{"compound": "BaMg₂Zn", "space_group": "Cmcm, orthorhombic", "method": "r²SCAN", "reflectivity for light of wavelength 450 nm [%]": 64, "reflectivity for light of wavelength 550 nm [%]": 62, "reflectivity for light of wavelength 633 nm [%]": 63, "reflectivity for light of wavelength 650 nm [%]": 63}
{"compound": "Mg3NiAl3Si2", "space_group": "P-62m", "method": "r²SCAN", "D(E_F) [per eV per atom]": 0.18}
{"compound": "HgCd3S4", "space_group": "P-43m", "method": "GW (G0W0@r2SCAN)", "computed energy band gap [eV]": 1.77}
{"compound": "Ti₂Ta₂Co", "space_group": "I4/mmm, tetragonal", "method": "r²SCAN", "CIE 1976 lightness": 79, "colour parameter a*": 4, "color parameter b*": 3, "C* value in CIELAB color space": 5}
{"compound": "Mn₃CrSn₂(PO₄)₆", "space_group": "P1, triclinic", "method": "HSE", "max abs(m) in Mn atomic spheres [μ_B]": 4.13, "max abs(m) in Cr atomic spheres [μ_B]": 2.40}
{"compound": "V₃CoNi₄", "space_group": "I4/mmm, tetragonal", "method": "r²SCAN", "mean combined spin moment of each Co atom and the polarization it induces [μ_B]": 2.1}
{"compound": "LaY₂Co", "space_group": "Cmcm, orthorhombic", "method": "r²SCAN", "Bader partial charge averaged over La sites [e]": 0.42, "Bader partial charge averaged over Y sites [e]": 0.90, "Bader partial charge averaged over Co sites [e]": -2.22}
{"compound": "Mn₃FeRh₂As₃", "space_group": "Amm2, orthorhombic", "method": "r²SCAN", "V_zz at the Fe nucleus [×10²¹ V/m²]": 3.73, "asymmetry parameter of the electric field gradient at Fe": 0.96, "V_zz at the Rh nucleus [×10²¹ V/m²]": 1.99, "asymmetry parameter of the electric field gradient at Rh": 0.79}